DFT results

With LDA, we obtain for polar orthorhombic (Pca21) Hf0.5Zr0.5O2 with Ti on 6.25% of the cation sites ((111) film at +2% biaxial strain, one quasi-random Hf15Zr15Ti2O64 cell, single domain, axis 1 the long one and 3 along the polarization as counted from fluorite) (remark: not checked against measurements) an elastic constant C44 of 81 GPa, an elastic constant C55 of 64 GPa and an elastic constant C66 of 115 GPa. With transition-state theory on r2SCAN+rVV10, we obtain for the reaction C4H10O3P* + H2 → BuPO3H2 + H* at a full inhibitor layer of butylphosphonic acid (bound by BuPO3H2 + OH* → PC4H10O3* + H2O; 4.5 per nm²) on hydroxylated m-ZrO2(-111) with 4.5 bridging OH/nm² (10 Pa gas pressure, 1.33 nm² cell) (remark: this method missed its lab check on layers' densities and losses; an unconfirmed saddle; other bonds change too; the reference surface relaxed to a lower form; the saddle may be that of another motion; with estimated vibrations) a log10 of the net rate per site in s⁻¹, ignoring competing reactions (150 °C) of -31.1, a log10 of the net rate per site in s⁻¹, ignoring competing reactions (250 °C) of -24.4, a log10 of the net rate per site in s⁻¹, ignoring competing reactions (350 °C) of -20.0 and a log10 of the net rate per site in s⁻¹, ignoring competing reactions (450 °C) of -16.8. With ωB97X-D3(BJ), we obtain for the transition state of the gas-phase oxidative addition Rh(CH2CHCH2)(CO) + Si2H6 → Rh(CH2CHCH2)(SiH3)2(CO) (singlet path) a Si-Si distance (breaking bond) of 2.51 Å, a Si-Si Mayer bond order (breaking bond) of 0.62, a Rh-Si distance (shorter forming bond) of 2.31 Å, a Rh-Si Mayer bond order (shorter forming bond) of 0.62, a Rh-Si distance (longer forming bond) of 2.44 Å and a Rh-Si Mayer bond order (longer forming bond) of 0.58. With r2SCAN, we obtain for N_C–B_Si in zinc-blende silicon carbide (charge-state-specific ground-state geometry) (remark: not checked against measurements) a lowest principal value of the elastic dipole (positive if it expands the crystal) (charge 0) of -15.0 eV, a middle principal value of the elastic dipole (positive if it expands the crystal) (charge 0) of -15.0 eV and a highest principal value of the elastic dipole (positive if it expands the crystal) (charge 0) of 0.0 eV. Calculations on an O atom (bonded to 2 In, 1 Ga and 1 Zn; 3.03 Å from the defect) at an O vacancy holding one H (charge -1; as H on metal; the missing O was bonded to 2 In and 1 Ga; nearest metals Ga at 1.9 Å, In at 2.0 Å, In at 2.2 Å, Zn at 3.3 Å and Zn at 3.4 Å) in amorphous InGaZnO4 of low density (4.75 g/cm³) with r2SCAN (remark: such values missed their lab check; a learned potential made the glass; the structure isn't a minimum in HSE06; metals trap two of the electrons, and in HSE06 such forms are almost never as stable as charge +1) yield a quadrupole coupling C_Q of ¹⁷O of -1.92 MHz and a field-gradient asymmetry η of 0.26. With rev-vdW-DF2, we obtain for ScI(ads) on (Al,Sc)-terminated Al3Sc(111) with preadsorbed Al (13.8 nm⁻²) (surface cell area 1.16 nm²) a net Bader charge on the adsorbate of 0.58 e, a work function change on adsorption of -0.19 eV and a highest harmonic wavenumber of the adsorbate of 252 cm-1. With detailed balance with unit sticking on rev-vdW-DF2, we obtain for atomic Cl adsorbed on Ru(0001) (remark: this method missed its lab check on binding energies) a log10 of the desorption rate constant in s⁻¹ (200 °C) of -27.9, a log10 of the desorption rate constant in s⁻¹ (300 °C) of -20.5 and a log10 of the desorption rate constant in s⁻¹ (400 °C) of -15.3. With LDA on r2SCAN geometries, we obtain for shear displacement of 1/2[1-10] across the (111) slip plane in cubic ZnTe (zinc telluride) [F-43m] (shuffle-type slip, 10×10²⁰ h⁺/cm³ of free carriers) (remark: not checked against measurements) a unstable stacking fault energy (relaxed only along the normal) of 745 mJ/m².